First-principles data

| Compound | Space group | Method | Result |
|---|---|---|---|
| Na2SrP2S6·8H2O | C2/c | r²SCAN with spin–orbit coupling | valence spin splitting 0.00 meV; valence spin splitting coefficient α 0.00 eV Å; conduction spin splitting 0.00 meV; conduction spin splitting coefficient α 0.00 eV Å |
| LiBaInF6 | P-31c | r²SCAN with spin–orbit coupling | valence spin splitting 0.00 meV; valence spin splitting coefficient α 0.00 eV Å; conduction spin splitting 0.00 meV; conduction spin splitting coefficient α 0.00 eV Å |
| BaPSe4Tl | P21/m | r²SCAN with spin–orbit coupling | valence spin splitting 0.00 meV; valence spin splitting coefficient α 0.00 eV Å; conduction spin splitting 0.00 meV; conduction spin splitting coefficient α 0.00 eV Å |
| AuCuH6Rb2 | I4/mmm | r²SCAN with spin–orbit coupling | valence spin splitting 0.00 meV; valence spin splitting coefficient α 0.00 eV Å; conduction spin splitting 0.00 meV; conduction spin splitting coefficient α 0.00 eV Å |
| C12H19Ga | P-1 | r²SCAN with spin–orbit coupling | valence spin splitting 0.00 meV; valence spin splitting coefficient α 0.00 eV Å; conduction spin splitting 0.00 meV; conduction spin splitting coefficient α 0.00 eV Å |
| S4SrTlV | P21/m | r²SCAN with spin–orbit coupling | valence spin splitting 0.00 meV; valence spin splitting coefficient α 0.00 eV Å; conduction spin splitting 0.00 meV; conduction spin splitting coefficient α 0.00 eV Å |
| BrCl5Sr3 | C2/m | r²SCAN with spin–orbit coupling | valence spin splitting 0.00 meV; valence spin splitting coefficient α 0.00 eV Å; conduction spin splitting 0.00 meV; conduction spin splitting coefficient α 0.00 eV Å |
| CeGe2HfO8 | I-4m2 | r²SCAN with spin–orbit coupling | valence spin splitting 0.00 meV; conduction spin splitting 11 meV |